First-principles data

| crystal | system | theory | remark | log10(k$_{f}$/s⁻¹) at 200 °C | log10(k$_{f}$/s⁻¹) at 300 °C | log10(k$_{f}$/s⁻¹) at 400 °C |
|---|---|---|---|---|---|---|
| the reaction (CH3)3CNH2* → CH3C(CH2)(CH3)NH2* + H* on Rh(111) precovered with 1.9 (EtCp) per nm² | 1.57 nm² cell | harmonic transition-state theory on r2SCAN+rVV10//rev-vdW-DF2 | the same calculation in rev-vdW-DF2 missed its lab check on clean surfaces' barriers; the slab's lower magnetic state isn't used; may be too fast, as any rise to the separated fragments isn't counted | 5.7 | 6.9 | 7.7 |